Simulation summary

amorphous In-Ga-Zn oxide (In:Ga:Zn = 2:3:1), O atom (of those within 4 Å) whose 1s level changes most at an O vacancy (charge +2) by r²SCAN (remark: such values missed their lab check; a learned potential made the glass; some sites include a lasting rearrangement of the glass) => absolute value of C_Q(¹⁷O), averaged over the 7 sites with 1 In + 2 Ga coordination 4.91 MHz, mean absolute value of C_Q(O-17) over the 4 sites bonded to 1 In, 2 Ga plus 1 Zn 2.65 MHz
intermediate of the gas-phase ligand exchange V(N(CH3)2)4 + AlH3 → VH(N(CH3)2)3 + AlH2(N(CH3)2), doublet, with both the old and the new bonds by ωB97X-D3(BJ) => molar entropy at 298 K and 1 bar referenced to the isolated reactants -182.9 J/(mol K), additional inter-reactant V–Al bond distance 2.83 Å, V-Al MBO (additional reactant–reactant bond) 0.21, q_Hirshfeld (first reactant fragment) 0.15 e, α minus β electron population on the first reactant's atoms 0.98
SiH2Cl2* → SiHCl2* + H* step on CsCl-type RuSi(110) with Ru/Si termination and a PF3 precoverage of 3.1 nm⁻², 0.97 nm² cell by harmonic transition-state theory on rev-vdW-DF2 (remark: this method missed its lab check on clean surfaces' barriers) => log10(k_rev/s⁻¹) at 300 °C, per site at unit coverages 9.4, decadic logarithm of the reactive sticking coefficient at 300 °C in the absence of blocking by the layer 0.0
HfC (Fm-3m), Au migration by the vacancy mechanism, on C's site, paired with a vacancy of C by r²SCAN (remark: not checked against measurements; activation energies built on it missed their lab check) => activation energy for migration in three dimensions 4.05 eV, peak energy of the highest impurity–vacancy exchange step, measured from the most strongly bound impurity–vacancy pair 2.49 eV
[Ti(C6H6O7)(OH)(H2O)2]⁺ dissolved in water, distorted octahedral, singlet, ligand bound by 1 alcohol O and 2 carboxyl O, protonated at carboxyl O ×2; ligand, in any protonation state: citrate by ωB97M-V/SMD//B3LYP-D4 with no outer waters => Ti–O(ligand alcohol) Wiberg bond index 1.03, minimum Wiberg bond order between Ti and a carboxyl O of the ligand 0.27, largest Wiberg index of the Ti–O bonds to carboxyl donor atoms 0.59, Wiberg bond index (WBI) between Ti and the hydroxo ligand 1.15, smallest Ti–O(water) Wiberg bond index (WBI) 0.34, maximum Ti–OH₂ Wiberg bond index 0.38
monoclinic ZrO2 (P2_1/c, no. 14), Se substituting for O, charge +1, spin 1/2, on the O site with 3 Zr at a mean 2.09 Å, about C1 symmetry, nucleus: Zr with 6 O at 2.03 to 2.25 Å and 1 Se at 2.95 Å, 2.95 Å from the atom with the most spin by PBEsol on HSE06 geometries (remark: this charge is never the stable one; the isotropic part is numerically unsure by about 3 MHz; the isotropic part lacks core polarization) => isotropic ⁹¹Zr HFCC -5.84 MHz
rutile SnO2, pair made of Zn substituting for Sn and Sb substituting for Sn, charge 0, spin 1/2, about Cs symmetry, nucleus: Sb with 6 O at 1.94 to 2.03 Å, part of the defect, 4.99 Å from the atom with the most spin by DD-PBE0 on HSE06 geometries => ¹²¹Sb quadrupolar coupling constant CQ -70.7 MHz, atomic spin population (Voronoi partitioning) 0.000 electrons
monoclinic HfO2 (P2_1/c, no. 14), pair made of interstitial Cu and In substituting for Hf, charge +1, spin 1/2, about C1 symmetry, nucleus: O with 1 Cu at 1.91 Å, 2 Hf at 2.09 to 2.18 Å and 1 In at 2.24 Å, 1.91 Å from the atom with the most spin by HSE => ¹⁷O A-tensor eigenvalue of smallest magnitude -26.9 MHz, oxygen-17 hyperfine interaction tensor eigenvalue with the middle absolute value -27.4 MHz, ¹⁷O A-tensor eigenvalue of largest magnitude -72.7 MHz, core-polarization contribution to the ¹⁷O isotropic hyperfine coupling constant 11.9 MHz
C_O-H complex near the a-SiO2/a-InGaZnO4 interface, 1.2 Å into the amorphous SiO2 from interface 1 by HSE (remark: one site in one model; a metastable level; the passivant doesn't stay bonded at the defect; the defect moves or rebonds away from this site; a nearby site is lower; a lower state of another sort isn't counted; includes a wider rearrangement of the stack; an unsure charge correction; this method missed its lab check) => (+4/+3) charge transition level above the VBM of amorphous InGaZnO4 2.10 eV
CaF2(111), reaction Ca(Me2amd)2* → Ca vacancy + Ca(Me2amd)2(g) (Me2amd = N,N'-dimethylacetamidinate) at a top Ca atom (originally bonded to 7 F), 1.52 nm² cell by r²SCAN+rVV10 (remark: not checked against measurements; a state may be metastable) => etch product desorption energy 4.68 eV
hexagonal La2O3(0001) with no adsorbates, etch step HF(g) → F (on 1 La) + H (on 1 O) (HF splitting its H-F bond, starting over La and O), 1.20 nm² cell by r²SCAN+rVV10 (remark: charges from the smooth valence density) => summed Bader partial charge of the atoms supplied by the gas (after reaction, before product desorption) -0.12 e
bare AlN(10-10), C atom (in C10H24N3W; bonded to 3 H and C; one of 6 alike) of reacted W(NtBu)2(NMe2)2 (split into C10H24N3W (on Al and N) and C2H6N (on Al)), coverage 0.59 per nm² by r²SCAN+rVV10 (remark: other products may be lower) => shortest C–H bond 1.08 Å, longest C–H bond length 1.09 Å, length of the C–C bond 1.53 Å, z − z(top heavy atom of the adsorbate-free surface) 4.8 Å